## InGaZnO4 (amorphous, quench rate = 3 K/ps), Zn atom (bonded to 4 O at 1.90 to 2.17 Å), no defects, quench #5
r2SCAN meta-GGA results
remark: such values missed their lab check; a learned potential made the glass
electric quadrupole interaction constant C_Q(⁶⁷Zn): 27.1 MHz
electric field gradient asymmetry parameter: 0.52

## MgCp2 adsorbed on hydroxylated monoclinic HfO2(-111), with 2.3 terminal OH, 2.3 bridging OH and 2.3 H2O per nm², coverage 0.76 per nm², intact
HSE06-D3//r2SCAN+rVV10 results
remark: not checked against measurements; partly dissociated, with a bond stretched by over 18%; a bond of the surface opens
E_ads (negative for stable adsorption): -1.60 eV

## bare Ir(111), O atom (bonded to 2 O, and to Ir of the surface) of intact adsorbed O3, coverage 0.98 per nm²
RPBE ΔSCF on r2SCAN+rVV10 geometries results
remark: not checked against measurements; at best metastable, as a reacted form is lower
core-level O 1s binding-energy shift (relative to O bonded to 2 O in gaseous O3, after adding the adsorbate-free surface's work function): -8.88 eV

## H/Si(001)-(2×1), reaction GaCl3(g) + H* → GaCl2* + HCl(g) (exchange with a surface group; the two bonds swap partners) at a surface Ge atom next to Si, A = 2.36 nm² per surface cell
transition-state theory on ωB97M-V//r2SCAN+rVV10 results
remark: not checked against measurements
log10[k(800 °C)/s⁻¹], starting from the adsorbed state: 7.1
log10[k(1000 °C)/s⁻¹], starting from the adsorbed state: 8.1